Computed values

crystal  symmetry  case  method  remark  result
trigonal Mn₂Rh₃Sb (101̄0)  P3̄m1  slab thickness = 3.8 Å  PBEsol+DMFT  -  max. long-lived d moment (PM state) 4.123 μ_B; largest instantaneous d-shell moment m_inst 4.197 μ_B
cubic PbNbO₃  Pm3̄m  neutral lead vacancy, 40-site supercell  PBEsol+DMFT  -  max. long-lived d moment (PM state) 0.123 μ_B; largest instantaneous d-shell moment m_inst 1.458 μ_B
CoNi3  I4/mmm  -  PBEsol+DMFT  -  max. long-lived d moment (PM state) 1.372 μ_B; largest instantaneous d-shell moment m_inst 1.782 μ_B; m*/m_band 2.890
monoclinic BaMnAs₂O₈ (100)  C2/m  slab thickness = 12.1 Å  PBEsol+DMFT  not the ground state  max. long-lived d moment (PM state) 2.951 μ_B; largest instantaneous d-shell moment m_inst 3.150 μ_B
RuIr₂Co₂  -  (0001) film, roughly 10 angstroms thick, using the ordered phase's crystallographic axes, outermost iridium atoms replaced by silver  PBEsol+DMFT  -  max. long-lived d moment (PM state) 0.707 μ_B; largest instantaneous d-shell moment m_inst 1.613 μ_B; m*/m_band 1.920
cubic Pd (311)  Fm3̄m  slab thickness = 3.5 Å  PBEsol+DMFT  -  max. long-lived d moment (PM state) 0.157 μ_B; largest instantaneous d-shell moment m_inst 0.732 μ_B; m*/m_band 1.353
cubic SrFeO₃  -  -  PBEsol+DMFT  -  max. long-lived d moment (PM state) 3.705 μ_B; largest instantaneous d-shell moment m_inst 3.871 μ_B
orthorhombic CuCrO₂  Cmcm  neutral chromium vacancy, 32-site supercell  PBEsol+DMFT  -  max. long-lived d moment (PM state) 2.885 μ_B; largest instantaneous d-shell moment m_inst 3.040 μ_B
cubic Ba₃Nb₄O₁₂  Im3̄m  -  PBEsol+DMFT  -  max. long-lived d moment (PM state) 0.111 μ_B; largest instantaneous d-shell moment m_inst 1.420 μ_B
delafossite AgInO₂  -  iron atom occupying an indium lattice site, 25% Fe-doped  PBEsol+DMFT  -  max. long-lived d moment (PM state) 4.745 μ_B; largest instantaneous d-shell moment m_inst 4.770 μ_B
trigonal Cr₃NbTi₂N₆  P3m1  neutral nitrogen vacancy (site 3 of 6), 48-site supercell  PBEsol+DMFT  -  max. long-lived d moment (PM state) 2.646 μ_B; largest instantaneous d-shell moment m_inst 2.981 μ_B
cubic Fe₁₂PtPd₃  Im3̄m  cadmium atom occupying a palladium lattice site, 1-in-6 replacement  PBEsol+DMFT  -  max. long-lived d moment (PM state) 2.084 μ_B; largest instantaneous d-shell moment m_inst 2.530 μ_B
1T-NbSe₂  -  scandium atom occupying a niobium lattice site, 25% Sc-doped  PBEsol+DMFT  -  max. long-lived d moment (PM state) 0.124 μ_B; largest instantaneous d-shell moment m_inst 1.692 μ_B
tetragonal MnCoNi₂  P4/mmm  vanadium atom occupying a manganese lattice site, 1-in-8 replacement  PBEsol+DMFT  -  max. long-lived d moment (PM state) 3.364 μ_B; largest instantaneous d-shell moment m_inst 3.566 μ_B
MoCoGa  I4mm  (110) surface, 13.7 Å film  PBEsol+DMFT  -  max. long-lived d moment (PM state) 0.430 μ_B; largest instantaneous d-shell moment m_inst 1.823 μ_B; m*/m_band 1.521
ScFe4P2  P42/mnm  Pt substituting for Fe, 1 in 16  PBEsol+DMFT  -  max. long-lived d moment (PM state) 1.332 μ_B; largest instantaneous d-shell moment m_inst 2.132 μ_B